Computed values

Q: What does CHGNet 0.3.0 (machine-learned potential) give for a (101)-oriented tetragonal CaNi4Sn2 surface (space group I4/mcm) (thickness t = 8.1 Å)?
A: The surface energy σ is 0.92 J/m2.

Task: estimate the MACE-MPA-0 (machine-learned potential) result for a (11-20)-oriented rhombohedral ordered Cd0.5Zn0.5Se surface (space group R3m) (thickness t = 6.2 Å).
Answer: surface energy σ 0.27 J/m2

Q: What does hybrid DFT (HSE06) give for a (100)-oriented tetragonal Nb8Ir surface (space group I4/mmm) (thickness t = 4.8 Å) (remark: doubtful: it includes the strain energy of another functional's geometry)?
A: The surface energy σ is 2.89 J/m2.

Task: estimate the SCAN result for a (11-20)-oriented trigonal Ba2NH surface (space group P-3m1) (thickness t = 9.6 Å) (remark: doubtful: it includes the strain energy of another functional's geometry).
Answer: surface energy σ 0.62 J/m2

Task: estimate the DFT-PBEsol result for a (110)-oriented cubic Pd2AgSb surface (space group Fm-3m) (thickness t = 11.4 Å).
Answer: surface energy σ 0.98 J/m2

Q: What does MACE-MPA-0 (machine-learned potential) give for a (110)-oriented tetragonal NbCu2Zn3 surface (space group P4/mmm) (thickness t = 6.0 Å)?
A: The surface energy σ is 1.38 J/m2.

Q: What does hybrid DFT (HSE06) give for a (11-20)-oriented trigonal RaCd2P2 surface (space group P-3m1) (thickness t = 4.4 Å)?
A: The surface energy σ is 0.54 J/m2.

Task: estimate the DFT-PBEsol result for a (110)-oriented tetragonal Zr5RuCo4 surface (space group P4/mmm) (thickness t = 4.5 Å).
Answer: surface energy σ 1.69 J/m2

Q: What does r²SCAN+rVV10 give for a (100)-oriented tetragonal ScZn2Ga2 surface (space group I4/mmm) (thickness t = 3.9 Å)?
A: The surface energy σ is 1.40 J/m2.

Q: What does DFT-PBEsol give for a (010)-oriented monoclinic Ge2Si5C surface (space group Cm) (thickness t = 9.2 Å)?
A: The surface energy σ is 0.96 J/m2.

Q: What does PET-OMAD-S (machine-learned potential) give for a (101)-oriented tetragonal ZrTiSn surface (space group P4/nmm) (thickness t = 10.6 Å)?
A: The surface energy σ is 2.03 J/m2.

Q: What does PET-OMAD-S+D3(BJ) (machine-learned potential) give for a (11-20)-oriented rhombohedral InGa2B2P5 surface (space group R3m) (thickness t = 3.6 Å)?
A: The surface energy σ is 0.77 J/m2.

Task: estimate the hybrid DFT (HSE06) result for a (100)-oriented tetragonal CdZn2SeTe2 surface (space group I-4m2) (thickness t = 10.7 Å).
Answer: surface energy σ 0.25 J/m2

Task: estimate the DFT (r2SCAN) result for a (100)-oriented tetragonal BaAuAl2Ge surface (space group I4mm) (thickness t = 11.1 Å).
Answer: surface energy σ 0.85 J/m2

Task: estimate the DFT-PBEsol result for a (010)-oriented orthorhombic Mn2Rh3Si surface (space group Cmmm) (thickness t = 6.3 Å).
Answer: surface energy σ 1.97 J/m2

Q: What does hybrid DFT (HSE06) give for a (110)-oriented tetragonal MnFe3Ni surface (space group I4mm) (thickness t = 5.9 Å) (remark: doubtful: it includes the strain energy of another functional's geometry)?
A: The surface energy σ is 1.75 J/m2.